First-principles data

formula	space group	case	functional	remark	result
SnSTe	Pmc2_1	-	r2SCAN+D3(BJ)	doubtful: two programs disagree under rev-vdW-DF2	length of lattice vector c 12.82 Å
BiGaO3	R-3	S-for-O substitution, sublattice concentration 1/24	r²SCAN	doubtful	length of lattice vector c 20.99 Å
In3Te4	R-3m	Sn substituting for In (site 1 of 2), 1 in 12	r2SCAN+D3(BJ)	doubtful	length of lattice vector c 41.04 Å
Hf2TiTe6	P-3m1	I substituting for Te (site 1 of 3), 1 in 24	r2SCAN+D3(BJ)	doubtful	length of lattice vector c 20.14 Å
scheelite ScVO4	-	Pt-for-vanadium substitution, sublattice concentration 1/4	r²SCAN	-	length of lattice vector c 10.51 Å; avg. dopant–NN distance (4 neighbors) 1.932 Å; change in cell volume per atom 0.550 %
LiBaSb	P6_3/mmc	Zn-for-Li substitution, sublattice concentration 1/8	r²SCAN	doubtful	length of lattice vector c 9.296 Å
Ga2S2Te	I4_1md	Ca-for-Ga substitution, Ca doping level: 25%	r²SCAN	-	length of lattice vector c 10.54 Å; avg. dopant–NN distance (4 neighbors) 2.825 Å; change in cell volume per atom 16.97 %
beta-CaB2H8	P4_2/m	Mg-for-Ca substitution, sublattice concentration 1/4	HSE06	-	length of lattice vector c 4.314 Å; avg. dopant–NN distance (20 neighbors) 2.617 Å; change in cell volume per atom -2.128 %
Sn6SiO8	I-4m2	Se substituting for Sn, 1 in 12	r²SCAN	-	length of lattice vector c 9.427 Å; avg. dopant–NN distance (2 neighbors) 1.814 Å; change in cell volume per atom -1.522 %
tetragonal scheelite BiVO4	I4_1/a	Zr-for-vanadium substitution, sublattice concentration 1/4	r²SCAN	-	length of lattice vector c 11.40 Å; avg. dopant–NN distance (4 neighbors) 2.016 Å; change in cell volume per atom 1.717 %
SrTiVO5	C2/c	Ba-for-Sr substitution, sublattice concentration 1/4	r²SCAN	-	length of lattice vector c 7.222 Å
InSb2Se3	P-3m1	Pb substituting for Sb (3-fold site), 1 in 12	r2SCAN+D3(BJ)	doubtful	length of lattice vector c 23.16 Å
Mo5Ag2	I4/mmm	Zn-for-Ag substitution, Zn doping level: 25%	r²SCAN	doubtful	length of lattice vector c 22.57 Å
chalcopyrite AgAlS2	I-42d	Ge substituting for S, 1 in 16	r²SCAN	-	length of lattice vector c 10.43 Å; avg. dopant–NN distance (4 neighbors) 2.466 Å; change in cell volume per atom 0.679 %
Pb2Cd2SnS5	R-3m	F-for-S substitution (next to 3 Cd and 3 Pb), sublattice concentration 1/20	r²SCAN	-	length of lattice vector c 52.66 Å; avg. dopant–NN distance (6 neighbors) 2.882 Å; change in cell volume per atom 0.957 %
Hf4SSeTe6	Pm	In-for-Hf substitution (site 2 of 4), In doping level: 25%	r2SCAN+D3(BJ)	doubtful	length of lattice vector c 13.97 Å